Calculated properties

BaS(100)/Y2SiO5(10-1) heterostructure / r²SCAN+rVV10 with HSE06 band edges / hole barrier from BaS into Y2SiO5 1.99 eV / electron barrier from Y2SiO5 into BaS -1.51 eV
tetragonal GeO2(100)/SiO2(110) [I-42d] heterostructure / r²SCAN+rVV10 with HSE06 band edges / hole barrier from GeO2 into SiO2 0.480 eV / electron barrier from SiO2 into GeO2 -3.60 eV
KF(100)/ZrS3(001) heterostructure / r²SCAN+rVV10 with HSE06 band edges / hole barrier from KF into ZrS3 -1.22 eV / electron barrier from ZrS3 into KF 5.22 eV
P63/mmc K3Sb(0001) on P63/m Ba4Ta2O9(0001) / r²SCAN+rVV10 with HSE06 band edges / hole barrier from K3Sb into Ba4Ta2O9 2.24 eV / electron barrier from Ba4Ta2O9 into K3Sb -2.49 eV
BaF2(110)/CuGaS2(110) heterostructure / r²SCAN+rVV10 with HSE06 band edges / hole barrier from BaF2 into CuGaS2 -4.03 eV / electron barrier from CuGaS2 into BaF2 2.62 eV
R-3c Al2O3(01-12) on I-42d CuGaSe2(101) / r²SCAN+rVV10 with HSE06 band edges / hole barrier from Al2O3 into CuGaSe2 -3.10 eV / electron barrier from CuGaSe2 into Al2O3 3.74 eV
CaF2(110)/YAlO3(001) heterostructure / r²SCAN+rVV10 with HSE06 band edges / hole barrier from CaF2 into YAlO3 -3.42 eV / electron barrier from YAlO3 into CaF2 -1.28 eV
PbF2(110)/MgB7(010) heterostructure / r²SCAN+rVV10 with HSE06 band edges / hole barrier from PbF2 into MgB7 -3.16 eV / electron barrier from MgB7 into PbF2 0.116 eV
Fm-3m SrO(100) on P-3m1 CaMg2As2(0001) / r²SCAN+rVV10 with HSE06 band edges / hole barrier from SrO into CaMg2As2 -3.11 eV / electron barrier from CaMg2As2 into SrO -0.174 eV
KF(100)/SiGe(110) heterostructure, coincidence cell 2 / r²SCAN+rVV10 with HSE06 band edges / hole barrier from KF into SiGe -2.95 eV / electron barrier from SiGe into KF 4.44 eV
P63mc GaN(10-10) on C2/c ZnSiO3(100) / r²SCAN+rVV10 with HSE06 band edges / hole barrier from GaN into ZnSiO3 1.64 eV / electron barrier from ZnSiO3 into GaN -0.707 eV
TaBO4(110)/SrTiO3(100) heterostructure / r²SCAN+rVV10 with HSE06 band edges / hole barrier from TaBO4 into SrTiO3 -0.769 eV / electron barrier from SrTiO3 into TaBO4 1.19 eV
LiZnP(110)/Cu3NbSe4(110) heterostructure / r²SCAN+rVV10 with HSE06 band edges / hole barrier from LiZnP into Cu3NbSe4 0.676 eV / electron barrier from Cu3NbSe4 into LiZnP 0.379 eV
CaCl2(010)/BiSe2(100) heterostructure / r²SCAN+rVV10 with HSE06 band edges / hole barrier from CaCl2 into BiSe2 -2.71 eV / electron barrier from BiSe2 into CaCl2 3.39 eV
P4/nmm LaCuOS(102) on F-43m CdS(110) / r²SCAN+rVV10 with HSE06 band edges / hole barrier from LaCuOS into CdS 0.940 eV / electron barrier from CdS into LaCuOS 1.69 eV
MgO(100)/hexagonal CdSe(10-10) heterostructure / r²SCAN+rVV10 with HSE06 band edges / hole barrier from MgO into CdSe -1.28 eV / electron barrier from CdSe into MgO 3.95 eV
LiCl(100)/SrF2(111) heterostructure / r²SCAN+rVV10 with HSE06 band edges / hole barrier from LiCl into SrF2 2.44 eV / electron barrier from SrF2 into LiCl 1.26 eV
MgBr2(0001)/Sm2O2S(0001) heterostructure, coincidence cell 2 / r²SCAN+rVV10 with HSE06 band edges (remark: 4f levels left out) / hole barrier from MgBr2 into Sm2O2S -2.22 eV / electron barrier from Sm2O2S into MgBr2 -0.694 eV
SiC2N4(111)/Rb2Se(111) heterostructure / r²SCAN+rVV10 with HSE06 band edges / hole barrier from SiC2N4 into Rb2Se -2.21 eV / electron barrier from Rb2Se into SiC2N4 0.722 eV
In2Si2O7(010)/PbTe(110) heterostructure / r²SCAN+rVV10 with HSE06 band edges / hole barrier from In2Si2O7 into PbTe -3.29 eV / electron barrier from PbTe into In2Si2O7 1.10 eV
cubic ZnS(100)/SrBr2(001) heterostructure / r²SCAN+rVV10 with HSE06 band edges / hole barrier from ZnS into SrBr2 0.588 eV / electron barrier from SrBr2 into ZnS -1.52 eV
P42/mnm SnO2(110) on R-3 Y6WO12(01-12), fit 2 / r²SCAN+rVV10 with HSE06 band edges / hole barrier from SnO2 into Y6WO12 -0.0998 eV / electron barrier from Y6WO12 into SnO2 -1.66 eV
I-4 Cu2ZnGeTe4(100) on P-4m2 AlInP2(100) [zincblende (110)] / r²SCAN+rVV10 with HSE06 band edges / hole barrier from Cu2ZnGeTe4 into AlInP2 1.13 eV / electron barrier from AlInP2 into Cu2ZnGeTe4 -0.669 eV
SnO2(100)/TlBr(110) heterostructure, coincidence cell 2 / r²SCAN+rVV10 with HSE06 band edges / hole barrier from SnO2 into TlBr -2.20 eV / electron barrier from TlBr into SnO2 -1.20 eV
NaF(100)/PdS(101) heterostructure, coincidence cell 2 / r²SCAN+rVV10 with HSE06 band edges / hole barrier from NaF into PdS -3.01 eV / electron barrier from PdS into NaF 4.95 eV
Fm-3m LiBr(110) on Cc Ga2Se3(010) / r²SCAN+rVV10 with HSE06 band edges / hole barrier from LiBr into Ga2Se3 -1.51 eV / electron barrier from Ga2Se3 into LiBr 2.57 eV
TiO2(112) [I4_1/amd]/Cu3NbSe4(110) heterostructure / r²SCAN+rVV10 with HSE06 band edges / hole barrier from TiO2 into Cu3NbSe4 -2.91 eV / electron barrier from Cu3NbSe4 into TiO2 -1.46 eV
BaF2(110)/Cu2HgSiTe4(110) heterostructure / r²SCAN+rVV10 with HSE06 band edges / hole barrier from BaF2 into Cu2HgSiTe4 -4.43 eV / electron barrier from Cu2HgSiTe4 into BaF2 3.71 eV
F-43m InSb(110) on I4/m Ba2CaWO6(112) / r²SCAN+rVV10 with HSE06 band edges / hole barrier from InSb into Ba2CaWO6 3.08 eV / electron barrier from Ba2CaWO6 into InSb -1.07 eV
YAlO3(001)/cubic ZnS(110) heterostructure / r²SCAN+rVV10 with HSE06 band edges / hole barrier from YAlO3 into ZnS -1.98 eV / electron barrier from ZnS into YAlO3 1.97 eV
KCl(100)/Cu2ZnGeTe4(001) heterostructure / r²SCAN+rVV10 with HSE06 band edges / hole barrier from KCl into Cu2ZnGeTe4 -2.93 eV / electron barrier from Cu2ZnGeTe4 into KCl 3.27 eV
BaGeF6(11-20)/AlAs(110) heterostructure / r²SCAN+rVV10 with HSE06 band edges / hole barrier from BaGeF6 into AlAs -5.93 eV / electron barrier from AlAs into BaGeF6 0.641 eV